DFT results

| Crystal | Symmetry | Method | Result |
|---|---|---|---|
| tetragonal NbNiGe | P4/nmm | GGA-PBEsol | bulk modulus 205 GPa |
| tetragonal Fe2AlSi | P4/mmm | r²SCAN | formation energy -0.2 eV per atom |